DFT results

According to r2SCAN+rVV10, SiH2(NHtBu)2 adsorbed on a free monolayer of MoS2 (intact molecule, surface coverage 0.72 nm^-2) (remark: not checked against measurements) has an adsorption energy E_ads (negative = exothermic) of -0.65 eV.

At the rev-vdW-DF2 level, Ti(CH3CH(CH3)O)4 adsorbed on N/Ti-terminated TiN(100) (remark: this method missed its lab check) shows an E_ads (negative if bound) of -3.91 eV and a formation energy (reference phases: Ti(s), CH4(g), H2O(g), H2(g)) of 0.33 eV.

According to vdW-DF2, AlEt3 adsorbed on bare Pt(111) (intact molecule, surface coverage 0.94 nm^-2) (remark: the same calculation in r2SCAN+rVV10 missed its lab check; counts from the monomer, though the vapour can be largely dimers; at best metastable, as a reacted form is lower in r2SCAN+rVV10) has an adsorption energy E_ads (negative = exothermic) of -0.91 eV.

According to optB88-vdW//rev-vdW-DF2, SiH2Cl2 adsorbed on the Co/Si-terminated (100) surface of CoSi precovered with Co at 20.5 nm⁻² (A = 1.17 nm²) (remark: the same calculation in rev-vdW-DF2 missed its lab check on clean surfaces; it may split as it lands) has an E_ads (negative if bound) of -0.72 eV.

According to optB88-vdW//rev-vdW-DF2, CO2 adsorbed on Ir(111) already carrying 3.9 C adatoms per square nanometre (A = 1.03 nm²) (remark: the same calculation in rev-vdW-DF2 missed its lab check on clean surfaces; the search may have missed a lower arrangement of the layer) has an E_ads (negative if bound) of -0.26 eV and an E_ads − E_ads(clean surface), positive if weaker of -0.03 eV.

According to RPBE-D3//r2SCAN+rVV10, benzaldehyde adsorbed on amorphous SiO2 with 2.1 OSiMe3 and 2.1 OH per nm² (intact molecule, surface coverage 0.69 nm^-2) (remark: not checked against measurements; one small patch, and a learned potential made the glass; the surface is metastable, as it has a lower form; at best metastable, as a reacted form is lower in r2SCAN+rVV10) has an adsorption energy E_ads (negative = exothermic) of -0.69 eV.

According to r2SCAN+rVV10, Ta(NMe2)5 adsorbed on fluorinated monoclinic HfO2(001), with 7.6 bridging F per nm² (intact molecule, surface coverage 0.95 nm^-2) (remark: not checked against measurements; one of several forms of this termination; the surface is metastable, as it has a lower form) has an adsorption energy E_ads (negative = exothermic) of -1.35 eV.

According to optB88-vdW//rev-vdW-DF2, cyclo[CH2CH2CH2CH2CH2] adsorbed on Al/Co-terminated CoAl(110) (remark: the same calculation in rev-vdW-DF2 missed its lab check) has an E_ads (negative if bound) of -0.58 eV and a formation energy ΔEf with respect to gaseous CH4 and H2 of 2.89 eV.